CaTi2O4 [Cmcm], Mg substituting for Ca, 1 in 6 by MS-B86bl (remark: doubtful: it includes the strain energy of another functional's geometry) → ΔE_sub 1.32 eV
Mg2YAg [Cmcm, orthorhombic], neutral O at an interstitial site, supercell size: 32 atoms, reference: pure elements by PBEsol → E_form -4.87 eV